Ru-Zn compound RuZn₅ (Cmmm)
functional: r2SCAN
plasma frequency: 4.81 eV
rms Fermi velocity: 6.11 ×10⁵ m/s
resistivity times mean free path: 14.8 ×10⁻¹⁶ Ω m²
lowest plasma frequency: 4.13 eV
highest plasma frequency: 5.75 eV
resistivity times mean free path along best axis: 11.5 ×10⁻¹⁶ Ω m²

RbTlAgI₃ (rubidium thallium silver iodide) (P2₁/m)
functional: r²SCAN+rVV10
volume: 42.2 Å³/atom